With r2SCAN, we obtain for Na₂₀Sr₆P₃ (sodium strontium phosphide) (P3̄) (anion: P) a ΔE_rxn for hydrolytic decomposition yielding PH₃ of -1.27 eV per H₂O.